Calculations on Cu3HgO2 (space group #3) with DFT-r2SCAN yield a mean distance from the Hg site to its 2 nearest neighbours of 2.560 Å.
With DFT-r2SCAN, we obtain for HgMgSrN2 (space group #107) (remark: doubtful) a mean distance from the Hg site to its 2 nearest neighbours of 2.056 Å.